{"compound": "triclinic GeI2SiTe2", "space_group": "P-1", "method": "BEEF-vdW", "ΔE_mix vs. C2/m SiTeI and C2/m GeTeI [meV atom⁻¹]": 1.462}